Calculated properties

Task: estimate the r2SCAN+rVV10 result for CaTiN2 [P63/mmc].
Answer: net spin moment 0.0 μ_B/atom

Q: What does r2SCAN give for GaRhO3 [C2/m]?
A: The net spin moment is 0.0 μ_B/atom.

Q: What does r2SCAN+rVV10 give for KAlAs2 [P42/ncm]?
A: The net spin moment is 0.0 μ_B/atom.

Task: estimate the LDA result for NiTl intermetallic [#191].
Answer: net spin moment 0.0 μ_B/atom

Q: What does r2SCAN+rVV10 give for SrAc₂Te₃S₃ [#59]?
A: The net spin moment is 0.0 μ_B/atom.

Q: What does r2SCAN+rVV10 give for CdTi(BO3)2 [R-3c]?
A: The net spin moment is 0.0 μ_B/atom.

Q: What does r2SCAN give for yttrium dialuminide (YAl₂) [#194]?
A: The net spin moment is 0.0 μ_B/atom.

Q: What does HSE06 give for the sodium platinum selenide Na₂PtSe₂ [#36]?
A: The net spin moment is 0.0 μ_B/atom.

Q: What does r2SCAN give for Ca₂MnZnSb₂F₂ [#49]?
A: The net spin moment is 0.0 μ_B/atom.

Task: estimate the r2SCAN result for Mg₂TiSiO₆ [#148].
Answer: net spin moment 0.0 μ_B/atom

Q: What does r2SCAN give for the praseodymium nickel germanide PrNi₂Ge₂ [#139] (remark: 4f moments left out)?
A: The net spin moment is 0.0 μ_B/atom.

Q: What does PBEsol give for RaBaPt₂ intermetallic [#187]?
A: The net spin moment is 0.0 μ_B/atom.

Task: estimate the r2SCAN result for HgZn₂ intermetallic [#65].
Answer: net spin moment 0.0 μ_B/atom

Task: estimate the r2SCAN+rVV10 result for the lithium scandium selenide LiSc₄Se₅ [#166].
Answer: net spin moment 0.0 μ_B/atom

Q: What does r2SCAN+rVV10 give for the cesium silver gold iodide Cs₂AgAuI₄ [#8]?
A: The net spin moment is 0.0 μ_B/atom.

Task: estimate the r2SCAN result for ThAu₃ intermetallic [#194].
Answer: net spin moment 0.0 μ_B/atom

Q: What does r2SCAN give for K3TlF4 [R3m]?
A: The net spin moment is 0.0 μ_B/atom.

Task: estimate the r2SCAN result for the potassium copper indium sulfide KCuIn₂S₄ [#82].
Answer: net spin moment 0.0 μ_B/atom

Task: estimate the HSE06 result for LuCu4Se2I3 [P3m1].
Answer: net spin moment 0.0 μ_B/atom

Task: estimate the r2SCAN result for burnt lime (CaO) [#194].
Answer: net spin moment 0.0 μ_B/atom

Task: estimate the r2SCAN+rVV10 result for the cesium ytterbium bromide CsYbBr₃ [#221].
Answer: net spin moment 0.0 μ_B/atom

Task: estimate the r2SCAN+rVV10 result for ZrGeTe [#129].
Answer: net spin moment 0.0 μ_B/atom

Task: estimate the r2SCAN result for the sodium barium nitride NaBa₃N [#221].
Answer: net spin moment 0.0 μ_B/atom

Q: What does r2SCAN+rVV10 give for TlLaCd3Se5 [R3m]?
A: The net spin moment is 0.0 μ_B/atom.

Q: What does r2SCAN+rVV10 give for CeCl2F6 [C2/m]?
A: The net spin moment is 0.0 μ_B/atom.

Q: What does r2SCAN+rVV10 give for RbSrBi [P63/mmc]?
A: The net spin moment is 0.0 μ_B/atom.

Task: estimate the r2SCAN result for SnGeO₄ [#13].
Answer: net spin moment 0.0 μ_B/atom

Task: estimate the r2SCAN+rVV10 result for CdZnSi₂As₄ [#121].
Answer: net spin moment 0.0 μ_B/atom

Q: What does HSE06 give for ringwoodite (dimagnesium silicate)?
A: The net spin moment is 0.0 μ_B/atom.

Q: What does r2SCAN give for palladium diphosphide (PdP₂) [#122]?
A: The net spin moment is 0.0 μ_B/atom.

Q: What does r2SCAN+rVV10 give for the lithium silver iodide Li₄AgI [#166]?
A: The net spin moment is 0.0 μ_B/atom.

Q: What does r2SCAN give for BaNb2O6 [P-3]?
A: The net spin moment is 0.0 μ_B/atom.